When H2 on H-precovered Mo(110) (8.0 H/nm²) (1.12 nm² surface supercell) is calculated with optB88-vdW//rev-vdW-DF2 (remark: the same calculation in rev-vdW-DF2 missed its lab check on clean surfaces; it may split as it lands), the adsorption energy ΔE_ads (exothermic negative) is -0.25 eV and the weakening of adsorption relative to the clean surface (positive if weaker) is 0.11 eV. We ran rev-vdW-DF2//r²SCAN+rVV10 on CH2F2 adsorbed on the clean anatase TiO2(101) surface (molecular adsorption, coverage 0.86 nm⁻²) (remark: not checked against measurements) and found that its adsorbate binding energy Eb (more negative = stronger binding) is -0.44 eV. We ran rev-vdW-DF2//r²SCAN+rVV10 on Zr(NEtMe)4 adsorbed on bare bixbyite Y2O3(111) (molecular adsorption, coverage 0.52 nm⁻²) (remark: not checked against measurements) and found that its adsorbate binding energy Eb (more negative = stronger binding) is -2.83 eV. When TaF5 adsorbed on α-quartz SiO2(0001) with 9.7 geminal silanols per nm² (coverage 0.70 per nm², intact) is calculated with rev-vdW-DF2//r²SCAN+rVV10 (remark: the same calculation in r2SCAN+rVV10 missed its lab check; counts from the monomer, though the vapour can be largely dimers), the adsorbate binding energy Eb (more negative = stronger binding) is -1.01 eV.